Computed values

Crystal  Case  Method  Minimum W–O distance between central atom and ligand [Å]  Maximum W–O distance (central atom to ligand) [Å]  θ_min(O–W–O) [°]  Largest O–W–O bond angle [°]
gaseous WO2(OtBu)2  name: bis(tert-butoxo)dioxotungsten  ωB97X-D3(BJ)  1.709  1.865  108  110